Compound, Symmetry, Case, Functional, Remark, Result
ordered AlP0.2Sb0.8, R3m, -, PBEsol, without LO-TO splitting, highest-frequency Γ mode without LO–TO splitting 415 cm^-1
BaSrSn3O8, Cm, -, AM05, doubtful: it includes the strain energy of another functional's geometry, ΔE_f -2.07 eV atom⁻¹
ordered Ta1.5Nb1.5Mo, R-3m, -, r2SCAN, -, density of states N(E) averaged over approximately E_F ± 0.4 eV 1.083 states/eV per atom; polycrystalline shear modulus in the Voigt-Reuss-Hill approximation 38.21 GPa; E_VRH 108.0 GPa; Ta3Mo5–Ta3Nb5 mixing energy (Im-3m endmembers as reference) 20.78 meV per atom; VRH Poisson's ratio 0.413; longitudinal wave velocity of the polycrystalline aggregate 4.611 km s⁻¹
Ga7AlTe4Se4, P3m1, -, r²SCAN+D3(BJ), -, a 3.920 Å; length of lattice vector c 33.10 Å
Hf3Se2Te4, P3m1, "neutral Te-on-Se antisite (site 2 of 2), 36-atom cell", v2-sregTM, doubtful, density of states N(E) averaged over approximately E_F ± 0.4 eV 0.189 states/eV per atom
Ba2Cu3VS6, C2/c, "Cl substituting for S (Cl_S) (4-fold site), 1/12 substitution", HSE06, -, computed widest band gap in the vicinity of the Fermi level 1.300 eV; computed occupied-unoccupied gap 1.300 eV; M_tot per cell 1 μ_B; maximum local spin moment 1.037 μ_B
tetragonal silver indium sulfide, -, "Nb substituting for In (Nb_In), 1/10 substitution", r2SCAN, -, M_tot per cell 1.926 μ_B; maximum local spin moment 1.144 μ_B
Cd3Se2Te, Fdd2, -, PET-OMat-S+D3(BJ) (machine-learned potential), -, ΔE_f -0.48 eV atom⁻¹
Ti3In2 (10-11) surface, R-3m, film thickness 3.9 Å, HSE06, doubtful, work function Φ 4.02 eV
PtCo3Ni, Cm, -, PBEsol, -, longitudinal wave velocity of the polycrystalline aggregate 5.701 km s⁻¹; polycrystalline transverse sound velocity 3.078 km s⁻¹; Debye temperature derived from elastic moduli 451.2 K
strontium hydride fluoride (SrHF), P4/nmm, "(101) surface, film thickness 13.3 Å", r2SCAN, -, conduction band minimum below the vacuum level 1.42 eV
Co4PdNi3, C2/m, -, r2SCAN, -, density of states N(E) averaged over approximately E_F ± 0.2 eV 0.942 states/eV per atom; spin polarisation of the electronic states near the Fermi level -70.31 %; maximum local spin moment 2.030 μ_B
Sc2Zn2Sn, -, "(100) film, about 10 Å thick (on the ordered crystal's own axes), with Lu for the outermost Sc", PBEsol, -, density of states N(E) averaged over approximately E_F ± 0.2 eV 0.647 states/eV per atom
Sn3Ge3Se4Te2, Cm, -, PBEsol, -, ΔE_f -0.28 eV atom⁻¹
Nb6TaMo, Cmcm, -, PET-OMAD-S (machine-learned potential), -, incompressibility 162 GPa
YAgS2, P-421m, -, r2SCAN, -, a 6.545 Å; length of lattice vector c 4.092 Å
Rb2NaHgF6 (100) surface, I4/m, film thickness 9.2 Å, r²SCAN+SOC, -, work function Φ 7.35 eV
Pd2Cu2Ag3, Cm, -, PET-OMat-S (machine-learned potential), -, incompressibility 121 GPa
RbTlIn2Cl4, P2/m, -, LDA, doubtful, direction-averaged hole mass m_h (harmonic mean) 0.371 m0
Fe3RuGa2, P1, -, HSE06, -, density of states N(E) averaged over approximately E_F ± 0.4 eV 0.299 states/eV per atom; spin polarisation of the electronic states near the Fermi level -20.99 %; maximum local spin moment 3.254 μ_B
OsAlO4, P21/c, -, MACE-MPA-0 (machine-learned potential), -, ΔE_f -1.95 eV atom⁻¹
In3GaP2Sb2, R3m, "(11-20) surface, 4.3 Å film", HSE06, doubtful: it includes the strain energy of another functional's geometry, surface energy 0.40 J/m^2
Zr4Ru7Si6, Im-3m, "Ta substituting for Zr (Ta_Zr), 1/8 substitution", HSE06, -, density of states N(E) averaged over approximately E_F ± 0.4 eV 0.392 states/eV per atom
Zr5GeN8, I-4, -, PBEsol, -, maximum zone-centre vibrational frequency of the computational cell 683.1 cm^-1
Ba2P7Br, P21/m, "Ge substituting for P (Ge_P) (site 5 of 5), 1/28 substitution", r2SCAN, -, M_tot per cell 1 μ_B; maximum local spin moment 0.224 μ_B
LaRh4Sn6 (001) surface, I-42m, film thickness 4.8 Å, HSE06, -, computed E_gap 0.00 eV
CsInBr3, R-3, "Cd substituting for In (Cd_In) (site 1 of 2), 1/6 substitution", r2SCAN, -, a 8.022 Å; length of lattice vector c 19.84 Å; average distance from the dopant site to its 6 nearest neighbors 2.786 Å; lattice volume change on a per-atom basis -3.563 %
FrTl3I4, Cmmm, "Pb substituting for Tl (Pb_Tl) (site 1 of 2), 1/12 substitution", r²SCAN+rVV10, doubtful: it includes the strain energy of another functional's geometry, substitution energy E_sub 1.57 eV
Cu2ZnIn2S5, Cm, -, r²SCAN+D4, doubtful: it includes the strain energy of another functional's geometry, ΔE_f -0.75 eV atom⁻¹
RbKCl2, Fm-3m, -, r2SCAN, -, direction-averaged hole mass m_h (harmonic mean) 1.448 m0
CoNi2Zn, R-3m, -, PBEsol, -, longitudinal wave velocity of the polycrystalline aggregate 5.817 km s⁻¹; polycrystalline transverse sound velocity 3.028 km s⁻¹; Debye temperature derived from elastic moduli 454.4 K
AgAl, P4/nmm, "(100) surface, 5.7 Å film", r2SCAN, -, surface energy 1.04 J/m^2